DFT results

Task: estimate the PBE0-D3(BJ)//ωB97X-D3(BJ) result for the gas-phase ion-pair formation e⁻ + Hf(NHMe)(NMe2)3 → Hf(NMe2)3⁺ + NHMe⁻ + e⁻ (remark: not checked against measurements).
Answer: 0 K thermochemical threshold energy 9.12 eV

Task: estimate the B2GP-PLYP-D3(BJ)//ωB97X-D3(BJ) result for the gas-phase ion-pair formation e⁻ + NbCl5(NHMe2) → NbCl4(NHMe2)⁺ + Cl⁻ + e⁻ (remark: not checked against measurements).
Answer: 0 K thermochemical threshold energy 6.58 eV

Q: What does B2GP-PLYP-D3(BJ)//ωB97X-D3(BJ) give for the gas-phase dissociative electron attachment e⁻ + Pt(MeCp)HMe2 → Pt(MeCp)HMe + CH3⁻ (remark: not checked against measurements)?
A: The 0 K thermochemical threshold energy is 2.45 eV.

Task: estimate the PBE0-D3(BJ)//ωB97X-D3(BJ) result for dissociative ionization of gaseous Co(CF3)(CO)3 to Co(CO)3⁺ + CF3 + 2e⁻ by electron impact (remark: not checked against measurements; a ground state's spin is unsure).
Answer: 0 K thermochemical threshold energy 9.01 eV

Task: estimate the B2GP-PLYP-D3(BJ)//ωB97X-D3(BJ) result for the gas-phase dissociative electron attachment e⁻ + Cu(OH)(iPr-amd) → Cu(OH) + iPr-amd⁻ (iPr-amd: N,N'-diisopropylacetamidinato) (remark: not checked against measurements).
Answer: 0 K thermochemical threshold energy 0.37 eV

Q: What does ωB97M-V//ωB97X-D3(BJ) give for the gas-phase ion-pair formation e⁻ + Nb(SiMe3)Cl4 → NbCl4⁻ + SiMe3⁺ + e⁻ (remark: not checked against measurements)?
A: The 0 K thermochemical threshold energy is 4.97 eV.

Task: estimate the ωB97M-V//ωB97X-D3(BJ) result for the gas-phase dissociative ionization e⁻ + TeCl(NHtBu) → Te(NHtBu) + Cl⁺ + 2 e⁻ (remark: not checked against measurements).
Answer: 0 K thermochemical threshold energy 15.75 eV

Task: estimate the ωB97M-V//ωB97X-D3(BJ) result for the gas-phase ion-pair formation e⁻ + NiH(dmamp) → NiH⁻ + dmamp⁺ (rearranged) + e⁻ (dmamp: 1-dimethylamino-2-methyl-2-propoxo) (remark: not checked against measurements; a ground state's spin is unsure).
Answer: 0 K thermochemical threshold energy 7.91 eV